* AgAu2V3O12 (C2/c): r2SCAN+U mass per unit volume 5.08 g/cc, signed distance to the hull of all other phases (positive above) 70 meV per atom
* LaY3N4 (No. 129): PBEsol cell volume per atom 15 Å³/atom
* RbYHf2O6 (No. 14): HSE06 calculated lowest direct bandgap 5.77 eV
* La2GaOBrF (No. 63): r2SCAN+rVV10 mass per unit volume 6.16 g/cc, cohesive energy (E_coh) 5.57 eV atom⁻¹, DOS at the Fermi level 0.281 per eV per atom
* Li2MgO2 (No. 73): r2SCAN cell volume per atom 10 Å³/atom
* GaZr4C2S4 (No. 10): r2SCAN net magnetization 0.0 μ_B/atom
* Ca6MgO7 (R-3), interstitial Cu: r2SCAN, against HSE06's band edges defect donor level below the conduction band edge 0.82 eV, acceptor charge transition level referenced to the VBM 4.99 eV, depth ΔE of the deepest defect level from the closer of Ec and Ev 1.18 eV
* InGaAl4Te6 (Cm): HSE06+D3 formation energy per atom -0.4 eV atom⁻¹
* Ti13W2O32 (No. 5): r2SCAN+rVV10 bulk elastic modulus 165 GPa
* B1 CaS: r2SCAN+rVV10 net magnetization 0.0 μ_B/atom
* Hf5Pb2C3 (No. 139): r2SCAN net magnetization 0.0 μ_B/atom
* Ba3SrGa2Sb2O12 (No. 224): r2SCAN mass per unit volume 6.94 g/cc, signed distance to the hull of all other phases (positive above) 17 meV per atom, cohesive energy (E_coh) 5.07 eV atom⁻¹
* 3C-SiC (No. 216): r2SCAN, with faces that a learned potential relaxed and DFT didn't E_form of a 5 nm particle from MLFF-relaxed slabs not re-relaxed in DFT -0.006 eV atom⁻¹
* RaCu2ThS4 (001) surface (No. 4): r2SCAN surface energy 0.5 J m-2
* Li2Mg3ZrO6 (No. 70): HSE06 calculated lowest direct bandgap 6.41 eV, bandgap calculated with spin–orbit coupling (SOC) 6.39 eV, mass per unit volume 3.92 g/cc, signed distance to the hull of all other phases (positive above) 35 meV per atom
* Hf3Pt2CuIn2Sb (No. 119): r2SCAN net magnetization 0.0 μ_B/atom